- BaZnGe(112̄0) surface in P6₃/mmc, hexagonal, thickness t = 8.8 Å: DFT (PBEsol) ionization energy 3.01 eV
- Fe₂CoPt₃ in P2/m, monoclinic: HISS density of states within about 0.2 eV of the Fermi level 0.290 states/eV per atom, spin polarisation near the Fermi level -30.83 %, largest spin moment on one atom 3.507 μB
- Co₂NbGe₂ in I4/mmm, tetragonal: DFT (PBEsol) density of states within about 0.4 eV of the Fermi level 0.754 states/eV per atom, shear modulus (Hill average) 78.65 GPa, Young's modulus (Hill average) 208.3 GPa, Poisson's ratio (Hill average) 0.324, longitudinal speed of sound in a polycrystal 5.884 km/s, transverse speed of sound in a polycrystal 3.001 km/s
- ordered InAs₀.₄Sb₀.₆(010) surface in Imm2, orthorhombic, thickness t = 11.2 Å: DFT (r2SCAN) ionization energy 4.90 eV
- SrCuCrAs₂(100) surface in I4̄m2, tetragonal, thickness t = 8.0 Å: hybrid DFT (HSE06) computed band gap 0.00 eV
- In2AlAs2Sb in Cm, Se substituting for As (site 2 of 4), 25% Se: DFT (r2SCAN) lattice constant a 22.53 Å, lattice constant b 4.396 Å, lattice constant c 7.597 Å, mean distance from the doped site to its 4 nearest neighbours 2.722 Å, change in volume per atom 3.158 %
- ordered In₀.₅Ga₀.₅Sb in Pm, monoclinic, neutral V_In (site 3 of 3), 24 atoms/cell: DFT (r2SCAN) mean outward shift of the defect site's first shell of neighbours -0.340 Å, largest shift of a host atom 0.394 Å
- Ba₂SnBiO₆ in Fm3̄m, cubic, neutral V_Sn, 40 atoms/cell: TM density of states within about 0.4 eV of the Fermi level 0.070 states/eV per atom
- Zn₂OS(110) surface in I4̄2d, tetragonal, thickness t = 5.2 Å: SevenNet-0 (machine-learned potential) surface energy 0.52 J/m2
- LiVF₄ in Cmmm, orthorhombic: rMS-RPBEl (remark: doubtful: it includes the strain energy of another functional's geometry) energy of formation -2.82 eV/atom
- SrMg₆Au₄ in P6̄m2, hexagonal: r²SCAN+D3(BJ) density of states within about 0.4 eV of the Fermi level 0.412 states/eV per atom
- HfMnIrRh(110) surface in F4̄3m, cubic, thickness t = 8.9 Å: DFT (LDA) (remark: doubtful: it includes the strain energy of another functional's geometry) surface energy 2.53 J/m2
- WFePt₂(110) surface in P4/mmm, tetragonal, thickness t = 7.7 Å: DFT (r2SCAN) net moment 0.85 μB/atom
- ordered Hf₀.₂Zr₀.₈Zn in P4/mmm, tetragonal: optB88-vdW (remark: doubtful: it includes the strain energy of another functional's geometry) energy of formation -0.27 eV/atom
- Hf4S7Se, neutral S vacancy (site 2 of 7) in a sheet, 36-atom cell: DFT (PBEsol) (remark: doubtful) net spin moment of the cell 0.386 μB, largest spin moment on one atom 0.037 μB
- triclinic CuWO₄(100) surface, thickness t = 4.6 Å: DFT (PBEsol) (remark: not the ground state) ionization energy 5.56 eV
- CrPdP, film with its surfaces parallel to the (101̄0) planes, thickness of about 11 Å, with substitution of the outermost Cr by Mo: DFT (PBEsol) density of states within about 0.2 eV of the Fermi level 0.559 states/eV per atom, spin polarisation near the Fermi level 26.08 %, largest spin moment on one atom 2.918 μB
- Fe2Pd8Al in C2/m, (001) surface, 5.8 Å film: DFT (PBEsol) density of states within about 0.2 eV of the Fermi level 0.837 states/eV per atom, spin polarisation near the Fermi level -38.14 %, largest spin moment on one atom 3.358 μB
- La2Ni2O5 in C2/c: hybrid DFT (HSE06) lattice constant a 7.810 Å, lattice constant b 7.849 Å, lattice constant c 7.506 Å, density 6.889 g/cm³, mean distance to the nearest neighbour 1.992 Å, β of the conventional cell 95.33 °
- SnPt₄S₇Se₃ in P3m1, trigonal, Bi_Pt (site 3 of 4), substitution level 1/12: DFT (LDA) (remark: doubtful: it includes the strain energy of another functional's geometry) substitution energy 1.40 eV
- baddeleyite-type HfO₂(110) surface, thickness t = 7.2 Å: DFT (r2SCAN) electron affinity 1.79 eV; vs expt.: HfO2 (phase not stated): electron affinity = 2.5 eV
- Sc₃Pt₂Al in Immm, orthorhombic: GAM density of states within about 0.4 eV of the Fermi level 0.650 states/eV per atom
- Sr₃Pt₄Ge₂(001) surface in C2/m, monoclinic, thickness t = 8.5 Å: hybrid DFT (HSE06) computed band gap 0.00 eV
- PbCdSnS₃ in P3m1, trigonal: PET-OMat-S (machine-learned potential) volume 24.2 Å³/atom
- Ti2ZrMoSe8, neutral Se vacancy (next to 1 Mo and 2 Ti) in a sheet, 24-atom cell, from the pure elements: DFT (PBEsol) defect formation energy 1.59 eV
- Ba2TaAs3, (100) film, about 13 Å thick (on the ordered crystal's own axes), with P for the outermost As: optPBE-vdW work function 2.57 eV
- LiTlZnSe₂(010) surface in C2/m, monoclinic, thickness t = 6.2 Å: DFT (r2SCAN) surface energy 0.38 J/m2
- ordered Al₂Se₂.₅S₀.₅ in Cm, monoclinic: hybrid DFT (HSE06) mean distance from S to its 2 nearest neighbours 2.183 Å, mean distance from Se to its 2 nearest neighbours 2.406 Å
- ScZnIn₂, film with its surfaces parallel to the (001) planes, ~7 Å slab cut parallel to the {0001} planes of the hexagonal parent structure: WC computed band gap 0.00 eV
- K₂PbMoWO₈ in R3m, rhombohedral: r²SCAN+rVV10 hole mass (harmonic mean over directions) 1.127 m_e
- Ga₂Al₆N₇P in P3m1, trigonal, Pb_Al (site 6 of 6), substitution level 1/18: DFT (r2SCAN) density of states within about 0.4 eV of the Fermi level 0.058 states/eV per atom
- perovskite SrIrO₃(100) surface, thickness t = 11.2 Å: MS-B86bl (remark: doubtful: it includes the strain energy of another functional's geometry) surface energy 0.99 J/m2